According to r2SCAN-L, AgBrCl3Na3 (space group Pm-3m) has a mixing enthalpy with respect to Pm-3m Na4Cl3Br and Pm-3m Ag4Cl3Br of 6.803 meV/atom.